Computed values

Calculations on an O vacancy near the interface between monoclinic HfO₂(001) and amorphous SiO₂, HfO₂ on top (z = 2.0 Å into amorphous SiO₂, with z = 0 at interface 1) with HSE06 (remark: one site in one model; a metastable level; this method missed its lab check) yield a transition level above valence band of monoclinic HfO2 (+2/+1) of 4.26 eV.